First-principles data

Calculations on an unsupported 1.15-nm-thick nanosheet with (111) faces, made of Al (aluminum) (Fm-3m) (5 atomic layers thick, top surface covered by an ordered hydrogen overlayer at 7.3 atoms nm⁻²) with PBEsol on rescaled r2SCAN geometries (remark: not checked against measurements) yield an energy of adsorption per hydrogen atom from 1/2 H₂, negative when bound, neglecting zero-point vibrations of 0.13 eV.
Calculations on an unsupported 0.66-nm-thick nanosheet with (111) faces, made of Rh (rhodium metal) (Fm-3m) (3 atomic layers thick, top surface covered by an ordered hydrogen overlayer at 8 atoms nm⁻²) with RPBE on rescaled r2SCAN geometries (remark: not checked against measurements) yield an energy of adsorption per hydrogen atom from 1/2 H₂, negative when bound, neglecting zero-point vibrations of -0.29 eV.
Calculations on an unsupported 3.07-nm-thick nanosheet with (111) faces, made of Al₃Sc (scandium trialuminide) (Pm-3m) (13 atomic layers thick, top surface covered by an ordered hydrogen overlayer at 3.5 atoms nm⁻²) with PBEsol on rescaled r2SCAN geometries (remark: not checked against measurements) yield an energy of adsorption per hydrogen atom from 1/2 H₂, negative when bound, neglecting zero-point vibrations of -0.49 eV.
Calculations on a free-standing 0.7 nm thick (10-10) film of Ru (P63/mmc) (6 atomic layers, both faces Ru-terminated and cut 0.78 Å above the next layer, with 8.7 H atoms/nm² adsorbed in an ordered layer on the top face) with RPBE on rescaled r2SCAN geometries (remark: not checked against measurements) yield an energy of adsorption per hydrogen atom from 1/2 H₂, negative when bound, neglecting zero-point vibrations of -0.48 eV.
Calculations on an unsupported 0.63-nm-thick nanosheet with (100) faces, made of Mo (molybdenum) (Im-3m) (4 atomic layers thick, top surface covered by an ordered hydrogen overlayer at 10.1 atoms nm⁻²) with RPBE on rescaled r2SCAN geometries (remark: not checked against measurements) yield an energy of adsorption per hydrogen atom from 1/2 H₂, negative when bound, neglecting zero-point vibrations of -0.48 eV.
Calculations on an unsupported 0.59-nm-thick nanosheet with (101) faces, made of MoSi₂ (molybdenum disilicide) (I4/mmm) (6 atomic planes, both surfaces ending in Si 0.99 Å above the adjacent Mo plane as cut, ordered H overlayer adsorbed on the upper surface at a coverage of 7.4 atoms nm⁻²) with r²SCAN (remark: not checked against measurements) yield an energy of adsorption per hydrogen atom from 1/2 H₂, negative when bound, neglecting zero-point vibrations of -0.59 eV.
Calculations on an unsupported 1.7-nm-thick nanosheet with (001) faces, made of TiSi₂ (titanium disilicide) (Fddd) (a < b < c, 8 atomic layers thick, ordered H adlayer on the top surface at 5.1 atoms/nm²) with r²SCAN (remark: not checked against measurements) yield an energy of adsorption per hydrogen atom from 1/2 H₂, negative when bound, neglecting zero-point vibrations of -0.15 eV.
With r²SCAN, we obtain for an unsupported 0.68-nm-thick nanosheet with (110) faces, made of WSi₂ (tungsten disilicide) (I4/mmm) (3 atomic layers thick, top surface covered by an ordered hydrogen overlayer at 5.6 atoms nm⁻²) (remark: not checked against measurements) an energy of adsorption per hydrogen atom from 1/2 H₂, negative when bound, neglecting zero-point vibrations of -0.31 eV.
With PBEsol on rescaled r2SCAN geometries, we obtain for an unsupported 0.76-nm-thick nanosheet with (110) faces, made of Cu (copper) (Fm-3m) (6 atomic layers thick, top surface covered by an ordered hydrogen overlayer at 5.5 atoms nm⁻²) (remark: not checked against measurements) an energy of adsorption per hydrogen atom from 1/2 H₂, negative when bound, neglecting zero-point vibrations of -0.34 eV.
With RPBE on rescaled r2SCAN geometries, we obtain for an unsupported 0.78-nm-thick nanosheet with (111) faces, made of RuAl (ruthenium aluminide) (Pm-3m) (ordered array of 6.5 hydrogen adatoms per nm² on the upper face of 9 atomic layers ending in aluminum on both sides) (remark: not checked against measurements) an energy of adsorption per hydrogen atom from 1/2 H₂, negative when bound, neglecting zero-point vibrations of -0.71 eV.
With r²SCAN, we obtain for an unsupported 0.84-nm-thick nanosheet with (10-10) faces, made of MoP (molybdenum phosphide) (P-6m2) (6 atomic planes, different top and bottom terminations (top: P), ordered array of 9.7 H adatoms per nm² on the upper surface) (remark: not checked against measurements) an energy of adsorption per hydrogen atom from 1/2 H₂, negative when bound, neglecting zero-point vibrations of -0.34 eV.
Calculations on an unsupported 3.07-nm-thick nanosheet with (111) faces, made of CoSi₂ (cobalt disilicide) (Fm-3m) (30 atomic planes, both surfaces ending in Si 0.77 Å above the adjacent Co plane as cut, ordered H overlayer adsorbed on the upper surface at a coverage of 8.2 atoms nm⁻²) with RPBE on rescaled r2SCAN geometries (remark: not checked against measurements) yield an energy of adsorption per hydrogen atom from 1/2 H₂, negative when bound, neglecting zero-point vibrations of -0.17 eV.
Calculations on a free-standing 1.07 nm thick (111) film of NiAl (Pm-3m) (13 atomic layers, both faces Al-terminated, with 7.1 H atoms/nm² adsorbed in an ordered layer on the top face) with RPBE on rescaled r2SCAN geometries (remark: not checked against measurements) yield an energy of adsorption per hydrogen atom from 1/2 H₂, negative when bound, neglecting zero-point vibrations of -0.10 eV.